Ag2SiTe3 (space group P21/c) was studied in EV93 (remark: doubtful), where its average high-frequency dielectric constant equals 10.99 and its isotropically averaged refractive index n(λ → ∞) equals 3.314. Within HSE06, Cs₂SnBr₂Cl₂I₂ (space group Fmmm, orthorhombic) (remark: doubtful) is found to have an orientationally averaged effective hole mass (harmonic average) of 1.060 m_0. TiCo₇Al₈ (space group Cmmm, orthorhombic) (middle dopant–dopant configuration) was studied in BEEF-vdW (remark: doubtful: it includes the strain energy of another functional's geometry), where its pair interaction energy E_int (negative values indicate attraction) equals -0.407 eV. The (101) facet of NiBi₄ (space group P4/nbm, tetragonal) (slab thickness = 9.0 Å) was studied in optB86b-vdW, where its work function φ equals 4.14 eV.